DFT results

## low-density a-InGaZnO$_4$ (ρ = 5.53 g/cm³), In atom (bonded to 5 O; 2.94 Å from the defect) at interstitial H (charge -1; as H on metal; nearest metals In at 1.7 Å, Ga at 2.9 Å, In at 2.9 Å, Ga at 3.4 Å and Ga at 3.5 Å)
LAK on r2SCAN geometries results
remark: such values missed their lab check, which had only other elements; a learned potential made the glass; usually not the lowest form at this charge; includes a lasting rearrangement of the glass
C_Q(¹¹⁵In): -190 MHz